First-principles data

NaTiO2 [R3m] was studied in DFT-r2SCAN, where its calculated electronic band gap equals 0.00 eV.
Zr$_3$Si$_3$N$_8$ [No. 174] was studied in DFT-PBE, where its cell volume per atom equals 13.8 Å^3/atom.
MnFe$_2$Co$_2$ [No. 69] ((001) plane strained biaxially by +2.25%, remaining dimensions unchanged) was studied in DFT-PBE, where its magnetic moment per atom equals 2.17 Bohr magnetons per atom.
ordered AlP$_{0.5}$Sb$_{0.5}$ [No. 160] (pressure: 2 GPa) was studied in PET-OMat-S (machine-learned potential), where its lowest optical phonon frequency at Γ (imaginary shown as negative) equals 65.09 cm-1.
EuBi3 [P4/mmm] (-0.75% biaxial strain in the (001) plane) was studied in DFT-PBEsol, where its cell volume per atom equals 29.7 Å^3/atom.
Within DFT-PBE, Cr$_3$Se$_4$ [No. 12] is found to have a density of electronic states g(E) within roughly 0.2 eV on either side of the Fermi level of 0.300 states/eV per atom, a degree of spin polarisation around E$_F$ of 99.85 % and a maximum site-projected spin moment of 3.903 μB. Measurements on it find an ordered moment of 4 μB (for Cr, 4.2 K, Cr I site).
Within DFT (LDA), LiRuN [No. 186] is found to have a calculated smallest direct gap of 1.034 eV.
Within PBE+D3(BJ), BiNbBr$_8$ [No. 12] (biaxially strained by +0.75% in the (001) plane) is found to have a longest Bi bond length in the first coordination shell of 2.921 Å and an out-of-plane strain normal to (001) of -0.513 %.